DD-PBE0 on HSE06 geometries gives S on Si's site next to Se on Si's site in diamond cubic Si (space group Fd-3m) (charge +1, spin 1/2, about C3v symmetry, nucleus: Si with 4 Si at 2.35 to 2.36 Å, 3.86 Å from the atom with the most spin, mean of 3 alike) (remark: probably depends on the cell's size; sensitive to the k-mesh; the isotropic part lacks core polarization) an isotropic ²⁹Si hyperfine coupling a of -13.8 MHz and an axial ²⁹Si hyperfine coupling b (A∥ = a + 2b) of -0.41 MHz.